DFT results

DFT-r2SCAN gives an O atom (bonded to 2 In and 1 Ga at 1.84 to 2.14 Å) in glassy InGaZnO4 (quenched, defect-free, sample ID 3) (remark: such values missed their lab check; a learned potential made the glass) a nuclear quadrupole coupling constant C_Q of ¹⁷O of 5.33 MHz and a quadrupolar asymmetry parameter ηQ of 0.41.